1. ordered CrI0.5Cl2.5, nanosheet: PBE (remark: doubtful: the cell and its end members may not have kept one structure) energy of mixing from CrCl3 and CrI3 as such sheets 10.80 meV/atom
2. CrI2Cl, sheet: MACE-MPA-0 (machine-learned potential) (remark: doubtful: the cell and its end members may not have kept one structure) energy of mixing from CrCl3 and CrI3 as such sheets 23.96 meV/atom